First-principles data

With r2SCAN+rVV10, we obtain for Ca-substituted perovskite SrTiO₃ (4 Ca on Sr sites per 8 formula units) (disorder represented by one quasirandom cell (P1), (110) film with both in-plane strains at +2%) (remark: not checked against measurements; for one orientation of the dopants) a mean in-plane stress (positive if tensile) of 6.5 GPa.